Relaxed structures from a DFT study of HN(CH3)2 adsorbed on Sc/Si-terminated ScSi(010) (axes c < a < b)

They can include metastable forms and reference structures, such as a clean host or a free molecule. Learned potentials proposed many of the starting structures, and made any amorphous part.

A slab (C2H7NSc32Si32), relaxed in rev-vdW-DF2 with the first 32 atoms held:
74
Lattice="10.8048 0 0 -0.896 10.7675 0 0 0 25" pbc="T T F"
Sc 0.619 0.673 6
Sc 6.022 0.673 6
Sc 3.096 3.365 6
Sc 8.499 3.365 6
Sc 0.171 6.057 6
Sc 5.574 6.057 6
Sc 2.648 8.749 6
Sc 8.051 8.749 6
Si 3.321 0.673 6.562
Si 8.723 0.673 6.562
Si 0.395 3.365 6.562
Si 5.798 3.365 6.562
Si 2.873 6.057 6.562
Si 8.275 6.057 6.562
Si -0.053 8.749 6.562
Si 5.35 8.749 6.562
Si 4.559 2.019 8.182
Si 9.961 2.019 8.182
Si 1.634 4.711 8.182
Si 7.036 4.711 8.182
Si 4.111 7.403 8.182
Si 9.514 7.403 8.182
Si 1.186 10.095 8.182
Si 6.588 10.095 8.182
Sc 1.858 2.019 8.744
Sc 7.26 2.019 8.744
Sc 4.335 4.711 8.744
Sc 9.738 4.711 8.744
Sc 1.41 7.403 8.744
Sc 6.812 7.403 8.744
Sc 3.887 10.095 8.744
Sc 9.289 10.095 8.744
Sc 4.558 2.021 10.94
Sc 9.959 2.014 10.937
Sc 1.632 4.708 10.942
Sc 7.035 4.712 10.94
Sc 4.114 7.405 10.941
Sc 9.514 7.401 10.94
Sc 1.188 10.094 10.939
Sc 6.593 10.098 10.937
Si 1.859 2.019 11.493
Si 7.26 2.019 11.491
Si 4.332 4.714 11.509
Si 9.738 4.712 11.493
Si 1.412 7.401 11.504
Si 6.812 7.402 11.494
Si 3.886 10.094 11.492
Si 9.292 10.093 11.494
Si 0.62 0.672 13.157
Si 6.023 0.672 13.155
Si 3.099 3.359 13.158
Si 8.5 3.364 13.155
Si 0.168 6.059 13.157
Si 5.579 6.056 13.162
Si 8.052 8.748 13.157
Si 2.647 8.751 13.156
Sc 3.322 0.672 13.574
Sc 8.723 0.673 13.575
Sc 0.389 3.359 13.559
Sc 5.807 3.356 13.565
Sc 8.276 6.056 13.575
Sc -0.056 8.752 13.57
Sc 5.356 8.756 13.559
Sc 2.872 6.057 13.657
H 3.89 5.197 15.961
N 3.084 5.838 16.001
H 1.816 4.17 16.204
H 4.416 7.449 16.271
H 1.056 5.744 16.582
H 2.71 7.817 16.637
C 1.974 5.148 16.683
C 3.496 7.054 16.726
H 2.189 4.986 17.755
H 3.687 6.849 17.795

A slab (C2H7NSc32Si32), relaxed in rev-vdW-DF2 with the first 32 atoms held:
74
Lattice="10.8048 0 0 -0.896 10.7675 0 0 0 25" pbc="T T F"
Sc 0.619 0.673 6
Sc 6.022 0.673 6
Sc 3.096 3.365 6
Sc 8.499 3.365 6
Sc 0.171 6.057 6
Sc 5.574 6.057 6
Sc 2.648 8.749 6
Sc 8.051 8.749 6
Si 3.321 0.673 6.562
Si 8.723 0.673 6.562
Si 0.395 3.365 6.562
Si 5.798 3.365 6.562
Si 2.873 6.057 6.562
Si 8.275 6.057 6.562
Si -0.053 8.749 6.562
Si 5.35 8.749 6.562
Si 4.559 2.019 8.182
Si 9.961 2.019 8.182
Si 1.634 4.711 8.182
Si 7.036 4.711 8.182
Si 4.111 7.403 8.182
Si 9.514 7.403 8.182
Si 1.186 10.095 8.182
Si 6.588 10.095 8.182
Sc 1.858 2.019 8.744
Sc 7.26 2.019 8.744
Sc 4.335 4.711 8.744
Sc 9.738 4.711 8.744
Sc 1.41 7.403 8.744
Sc 6.812 7.403 8.744
Sc 3.887 10.095 8.744
Sc 9.289 10.095 8.744
Sc 4.561 2.021 10.941
Sc 9.963 2.017 10.94
Sc 1.635 4.709 10.94
Sc 7.039 4.715 10.937
Sc 4.109 7.403 10.939
Sc 9.509 7.399 10.937
Sc 1.183 10.092 10.941
Sc 6.588 10.096 10.939
Si 1.861 2.016 11.509
Si 7.26 2.017 11.493
Si 4.335 4.71 11.494
Si 9.738 4.71 11.491
Si 1.411 7.403 11.493
Si 6.81 7.405 11.494
Si 3.885 10.096 11.504
Si 9.29 10.095 11.494
Si 0.614 0.674 13.16
Si 6.025 0.671 13.156
Si 3.095 3.37 13.161
Si 8.498 3.366 13.155
Si 0.17 6.058 13.155
Si 5.573 6.058 13.157
Si 2.651 8.745 13.156
Si 8.05 8.749 13.157
Sc 8.722 0.674 13.574
Sc 0.386 3.373 13.565
Sc 5.804 3.371 13.559
Sc 2.872 6.057 13.575
Sc 8.275 6.056 13.575
Sc -0.058 8.741 13.559
Sc 5.353 8.745 13.57
Sc 3.321 0.672 13.657
N 3.099 0.873 16.002
H 2.35 1.581 15.962
H 4.503 2.425 16.245
H 0.732 10.151 16.233
H 5.119 0.79 16.611
H 2.399 9.625 16.602
C 4.253 1.458 16.708
C 1.682 10.452 16.701
H 4.036 1.624 17.779
H 1.501 10.654 17.773

A slab (C2H7NSc32Si32), relaxed in rev-vdW-DF2 with the first 32 atoms held:
74
Lattice="10.8048 0 0 -0.896 10.7675 0 0 0 25" pbc="T T F"
Sc 0.619 0.673 6
Sc 6.022 0.673 6
Sc 3.096 3.365 6
Sc 8.499 3.365 6
Sc 0.171 6.057 6
Sc 5.574 6.057 6
Sc 2.648 8.749 6
Sc 8.051 8.749 6
Si 3.321 0.673 6.562
Si 8.723 0.673 6.562
Si 0.395 3.365 6.562
Si 5.798 3.365 6.562
Si 2.873 6.057 6.562
Si 8.275 6.057 6.562
Si -0.053 8.749 6.562
Si 5.35 8.749 6.562
Si 4.559 2.019 8.182
Si 9.961 2.019 8.182
Si 1.634 4.711 8.182
Si 7.036 4.711 8.182
Si 4.111 7.403 8.182
Si 9.514 7.403 8.182
Si 1.186 10.095 8.182
Si 6.588 10.095 8.182
Sc 1.858 2.019 8.744
Sc 7.26 2.019 8.744
Sc 4.335 4.711 8.744
Sc 9.738 4.711 8.744
Sc 1.41 7.403 8.744
Sc 6.812 7.403 8.744
Sc 3.887 10.095 8.744
Sc 9.289 10.095 8.744
Sc 4.561 2.018 10.94
Sc 9.963 2.022 10.941
Sc 1.637 4.715 10.937
Sc 7.038 4.709 10.94
Sc 4.107 7.399 10.937
Sc 9.512 7.403 10.94
Sc 1.185 10.096 10.94
Sc 6.586 10.092 10.941
Si 1.857 2.018 11.493
Si 7.264 2.016 11.509
Si 4.335 4.71 11.491
Si 9.737 4.71 11.494
Si 1.408 7.405 11.494
Si 6.814 7.403 11.493
Si 3.887 10.095 11.493
Si 9.287 10.097 11.504
Si 0.622 0.671 13.156
Si 6.016 0.674 13.16
Si 3.095 3.366 13.155
Si 8.497 3.37 13.161
Si 0.171 6.058 13.157
Si 5.573 6.058 13.155
Si 2.647 8.749 13.157
Si 8.053 8.745 13.156
Sc 3.32 0.674 13.574
Sc 0.402 3.371 13.559
Sc 5.788 3.374 13.565
Sc 2.873 6.056 13.575
Sc 8.274 6.057 13.575
Sc -0.049 8.745 13.57
Sc 5.344 8.742 13.559
Sc 8.723 0.672 13.657
N 8.49 0.873 16.001
H 7.743 1.582 15.958
H 6.118 10.155 16.227
H 9.895 2.422 16.251
H 10.509 0.786 16.617
H 7.783 9.624 16.6
C 9.643 1.455 16.711
C 7.068 10.453 16.697
H 9.423 1.62 17.782
H 6.884 10.653 17.768

A slab (C2H7NSc32Si32), relaxed in rev-vdW-DF2 with the first 32 atoms held:
74
Lattice="10.8048 0 0 -0.896 10.7675 0 0 0 25" pbc="T T F"
Sc 0.619 0.673 6
Sc 6.022 0.673 6
Sc 3.096 3.365 6
Sc 8.499 3.365 6
Sc 0.171 6.057 6
Sc 5.574 6.057 6
Sc 2.648 8.749 6
Sc 8.051 8.749 6
Si 3.321 0.673 6.562
Si 8.723 0.673 6.562
Si 0.395 3.365 6.562
Si 5.798 3.365 6.562
Si 2.873 6.057 6.562
Si 8.275 6.057 6.562
Si -0.053 8.749 6.562
Si 5.35 8.749 6.562
Si 4.559 2.019 8.182
Si 9.961 2.019 8.182
Si 1.634 4.711 8.182
Si 7.036 4.711 8.182
Si 4.111 7.403 8.182
Si 9.514 7.403 8.182
Si 1.186 10.095 8.182
Si 6.588 10.095 8.182
Sc 1.858 2.019 8.744
Sc 7.26 2.019 8.744
Sc 4.335 4.711 8.744
Sc 9.738 4.711 8.744
Sc 1.41 7.403 8.744
Sc 6.812 7.403 8.744
Sc 3.887 10.095 8.744
Sc 9.289 10.095 8.744
Sc 4.559 2.021 10.94
Sc 9.959 2.017 10.941
Sc 1.636 4.713 10.942
Sc 7.038 4.71 10.94
Sc 4.114 7.407 10.937
Sc 9.515 7.401 10.94
Sc 1.184 10.095 10.939
Sc 6.584 10.091 10.937
Si 1.856 2.021 11.504
Si 7.261 2.019 11.494
Si 4.335 4.709 11.493
Si 9.741 4.708 11.509
Si 1.409 7.402 11.493
Si 6.813 7.402 11.491
Si 3.885 10.097 11.494
Si 9.291 10.095 11.493
Si 0.621 0.67 13.156
Si 6.021 0.673 13.157
Si 3.1 3.363 13.156
Si 8.494 3.366 13.161
Si 0.17 6.063 13.159
Si 5.573 6.058 13.155
Si 2.648 8.749 13.157
Si 8.05 8.75 13.155
Sc 3.324 0.67 13.569
Sc 8.717 0.666 13.559
Sc 5.797 3.366 13.575
Sc 2.879 6.063 13.559
Sc 8.266 6.066 13.565
Sc -0.054 8.749 13.574
Sc 5.35 8.748 13.575
Sc 0.397 3.365 13.657
N 0.186 3.585 16.002
H 10.205 4.25 15.962
H 1.503 5.214 16.213
H 9.607 2.017 16.264
H 0.497 1.591 16.626
H 2.215 3.617 16.588
C 10.541 2.379 16.72
C 1.314 4.239 16.688
H 10.358 2.584 17.791
H 1.101 4.404 17.761

A slab (C2H7NSc32Si32), relaxed in rev-vdW-DF2 with the first 32 atoms held:
74
Lattice="10.8048 0 0 -0.896 10.7675 0 0 0 25" pbc="T T F"
Sc 0.619 0.673 6
Sc 6.022 0.673 6
Sc 3.096 3.365 6
Sc 8.499 3.365 6
Sc 0.171 6.057 6
Sc 5.574 6.057 6
Sc 2.648 8.749 6
Sc 8.051 8.749 6
Si 3.321 0.673 6.562
Si 8.723 0.673 6.562
Si 0.395 3.365 6.562
Si 5.798 3.365 6.562
Si 2.873 6.057 6.562
Si 8.275 6.057 6.562
Si -0.053 8.749 6.562
Si 5.35 8.749 6.562
Si 4.559 2.019 8.182
Si 9.961 2.019 8.182
Si 1.634 4.711 8.182
Si 7.036 4.711 8.182
Si 4.111 7.403 8.182
Si 9.514 7.403 8.182
Si 1.186 10.095 8.182
Si 6.588 10.095 8.182
Sc 1.858 2.019 8.744
Sc 7.26 2.019 8.744
Sc 4.335 4.711 8.744
Sc 9.738 4.711 8.744
Sc 1.41 7.403 8.744
Sc 6.812 7.403 8.744
Sc 3.887 10.095 8.744
Sc 9.289 10.095 8.744
Sc 4.561 2.021 10.942
Sc 9.963 2.017 10.941
Sc 1.635 4.709 10.94
Sc 7.039 4.715 10.937
Sc 4.109 7.403 10.939
Sc 9.509 7.399 10.937
Sc 1.183 10.092 10.941
Sc 6.588 10.096 10.94
Si 1.861 2.015 11.509
Si 7.259 2.017 11.493
Si 4.334 4.71 11.493
Si 9.738 4.71 11.491
Si 1.411 7.403 11.492
Si 6.81 7.404 11.494
Si 3.885 10.097 11.505
Si 9.29 10.095 11.494
Si 0.615 0.673 13.163
Si 6.025 0.671 13.157
Si 3.094 3.371 13.158
Si 8.497 3.365 13.155
Si 0.17 6.058 13.155
Si 5.573 6.057 13.157
Si 2.65 8.746 13.155
Si 8.049 8.748 13.157
Sc 8.722 0.673 13.575
Sc 0.386 3.374 13.565
Sc 5.804 3.371 13.559
Sc 2.871 6.057 13.573
Sc 8.275 6.056 13.575
Sc -0.059 8.741 13.559
Sc 5.353 8.745 13.569
Sc 3.322 0.673 13.658
N 3.12 0.886 16.004
H 2.284 1.487 15.972
H 4.309 2.614 16.188
H 0.982 9.973 16.289
H 5.147 1.078 16.565
H 2.706 9.7 16.646
C 4.203 1.631 16.672
C 1.881 10.421 16.736
H 3.992 1.787 17.746
H 1.686 10.621 17.806
